Ga2InLi3S6, 2D slab by PBEsol -> thickness d from the bottommost to the topmost atom 2.700 Å, cell length a 5.596 Å, cell length b 16.80 Å, mean distance between the indium site and the 4 closest atoms 2.509 Å
BiSb3Se6, sheet by PBE (remark: doubtful: the cells may differ in a second way, such as a distortion that only some of them made, so their differences needn't come from the stated change) -> thickness d from the bottommost to the topmost atom 6.265 Å, cell length b 21.32 Å
CaH2O2, 2D slab, in-plane strain: +1.5%, biaxial by PBE -> thickness d from the bottommost to the topmost atom 4.180 Å, distance from calcium to the closest atom in its first coordination shell 2.404 Å, maximum first-shell bond length around calcium 2.404 Å
FeH2O2, 2D slab, in-plane strain: -1%, biaxial by r²SCAN -> thickness d from the bottommost to the topmost atom 4.004 Å, distance from iron to the closest atom in its first coordination shell 2.119 Å, maximum first-shell bond length around iron 2.119 Å
Cl6NaNb, 2D slab, in-plane strain: +3%, biaxial by PBEsol (remark: doubtful) -> thickness d from the bottommost to the topmost atom 9.153 Å, distance from sodium to the closest atom in its first coordination shell 2.833 Å, maximum first-shell bond length around sodium 3.002 Å
ClFe2P, 2D slab, +1% uniaxial strain along the shortest lattice vector, other dimensions fixed by PBEsol -> thickness d from the bottommost to the topmost atom 3.133 Å, maximum first-shell bond length around iron 2.425 Å
C, 2D slab, -1% in-plane uniaxial strain perpendicular to the shortest lattice vector by PBE -> thickness d from the bottommost to the topmost atom 0.000 Å
HgZnCl4, sheet by PBE -> thickness d from the bottommost to the topmost atom 2.894 Å
GeSc2S4, sheet by LDA (remark: doubtful) -> thickness d from the bottommost to the topmost atom 9.513 Å
HAlO2, sheet, +2.4% uniaxial strain in its plane, at right angles to a shortest lattice vector, other dimensions held by PBEsol -> thickness d from the bottommost to the topmost atom 5.257 Å, maximum first-shell bond length around oxygen 1.960 Å
ZnH2O2, sheet by r²SCAN -> thickness d from the bottommost to the topmost atom 3.986 Å, cell length a 3.177 Å, mean distance between the zinc site and the 6 closest atoms 2.104 Å
CuO, 2D slab, lattice parameters set to SnO values by PBEsol (remark: doubtful) -> thickness d from the bottommost to the topmost atom 0.549 Å
S3Sb2, 2D slab, in-plane strain: -2%, biaxial by PBE (remark: doubtful) -> thickness d from the bottommost to the topmost atom 6.978 Å
CaH4HgO4, 2D slab by PBE -> thickness d from the bottommost to the topmost atom 4.209 Å, cell length a 3.674 Å, cell length b 6.304 Å, mean distance between the mercury site and the 6 closest atoms 2.439 Å
S3Sb4Se3, 2D slab, in-plane strain: +2%, biaxial by PBE (remark: doubtful) -> thickness d from the bottommost to the topmost atom 6.467 Å, maximum first-shell bond length around antimony 3.152 Å